Calculated properties

With PET-OMAD-S (machine-learned potential), we obtain for InGa2AlAsN3 in No. 8 a formation energy per atom of -0.31 eV per atom.
With PBEsol, we obtain for the (110) surface of TiTaRu2 in P4/mmm (4.3 Å film) a DOS near EF (about ±0.2 eV) of 0.795 states/eV per atom.
Calculations on the Si3GeSn2(11-20) surface in No. 156 (H-capped slab of thickness 8.2 Å) with r2SCAN yield an ionization potential of 4.64 eV.
Calculations on InGa2AlO6 in No. 146 with PBEsol yield a unit-cell edge length a of 5.088 Å and a cell length c of 13.48 Å.
With r2SCAN+rVV10, we obtain for a neutral missing bismuth atom (VBi) in GeBiSbTe4 in No. 160 (28 atoms per supercell) an average outward breathing displacement of the defect's nearest neighbours of -0.011 Å and a max. displacement of host atoms of 0.259 Å.
With GFN1-xTB (tight binding), we obtain for molybdenum at the tungsten position (MoW) in NbWS2Se2 in No. 187 (1 out of 4) a DOS near EF (about ±0.4 eV) of 0.573 states/eV per atom.
Calculations on a neutral missing oxygen atom (VO) (site 4 of 4) in HfZrO4 in No. 7 (24-atom cell, chemical potentials of the pure elements) with PBEsol (remark: doubtful: it includes the strain energy of another functional's geometry) yield a formation energy of 6.59 eV.
Calculations on a neutral copper interstitial (Cu_i) in Ga2BiSe4 in No. 126 (28-atom cell, chemical potentials of the pure elements) with rev-vdW-DF2 (remark: doubtful: it includes the strain energy of another functional's geometry) yield a formation energy of 1.39 eV.
Calculations on neutral antisite aluminum on the phosphorus sublattice (AlP) in AlPO4 in No. 82 (biaxially strained by -1.5% in the (001) plane, cell of 48 atoms) with r2SCAN yield a net magnetic moment of the simulation cell (spin only) of 2 Bohr magnetons and a largest on-site spin moment of 0.393 Bohr magnetons.
With PBEsol, we obtain for the (001) surface of AuSn2 in I4/mmm (12.9 Å film) a specific surface energy of 0.35 J m⁻².
With PET-MAD-S 1.6+D3(BJ) (machine-learned potential), we obtain for the LiAlO2(001) surface in No. 92 (thickness t = 7.8 Å) a specific surface energy of 2.05 J m⁻².
With HSE06@PBE, we obtain for the Ba2HfO4(001) surface in No. 139 (thickness t = 20.4 Å) a CBM depth below vacuum of 0.82 eV.
Calculations on neutral antisite tungsten on the zirconium sublattice (WZr) in HfZrW4 in No. 216 (24-atom cell, chemical potentials of the pure elements) with revPBE (remark: doubtful: it includes the strain energy of another functional's geometry) yield a formation energy of 1.60 eV.
With LDA, we obtain for the hcp Au(0001) surface in No. 194 (thickness t = 17.1 Å) (remark: doubtful: it includes the strain energy of another functional's geometry) a specific surface energy of 1.48 J m⁻². Experimentally, Au (fcc, Fm-3m) has a mean surface energy of 1.4 J/m².
With PBE, we obtain for PtNiGe2 in No. 11 a DOS near EF (about ±0.2 eV) of 0.352 states/eV per atom.
Calculations on Al5GaN6 in No. 12 with r2SCAN yield a calculated band gap of 4.10 eV.
With r2SCAN, we obtain for Zn substituting for In (site 1 of 2) in In3GaTe4 in P-1 (1 in 12) a unit-cell edge length a of 4.338 Å, a b of 7.460 Å, a cell length c of 7.498 Å, a ⟨d⟩ from the doped site to its 6 NNs of 2.958 Å and a ΔV/V (per-atom volumes) of -1.561 %.
Calculations on the delta-WN(11-20) surface in No. 187 (thickness t = 5.7 Å) with PBE yield a specific surface energy of 1.64 J m⁻².
With PBEsol, we obtain for copper at the nickel position (CuNi) in CsNiCl3 in No. 194 (12.5% Cu-doped) (remark: doubtful) a net magnetic moment of the simulation cell (spin only) of 14.95 Bohr magnetons.
With PET-MAD-S 1.6 (machine-learned potential), we obtain for tin at the scandium position (SnSc) (site 1 of 2) in Sc3In2N5 in No. 12 (1 out of 9) a ΔE_sub of 4.88 eV.
With PBEsol, we obtain for InGaO3 in No. 161 a density ρ of 6.981 g cm⁻³, a mean distance to the closest neighbouring atom of 1.979 Å, a unit-cell edge length a of 5.268 Å, a cell length c of 13.81 Å, an average bond length from In to its 6 closest atoms of 2.184 Å and an average bond length from Ga to its 6 closest atoms of 2.025 Å.
Calculations on akimotoite (MgSiO3) in No. 148 with PBE yield a density ρ of 3.686 g cm⁻³, a mean distance to the closest neighbouring atom of 1.829 Å, a unit-cell edge length a of 4.782 Å, a cell length c of 13.70 Å and an average bond length from Si to its 6 closest atoms of 1.815 Å. As measured, it has a density of 3.81 g/cm³ (ilmenite, from X-ray cell) and a = 4.72, c = 13.52 Å (ilmenite).
Calculations on HfSSe in No. 12 with PBE+D3(BJ) yield an average layer spacing d_avg of 5.977 Å.
Calculations on the Mo3TlTe3(0001) surface in No. 176 (thickness t = 4.6 Å) with PBEsol yield an E_vac − EF of 4.51 eV.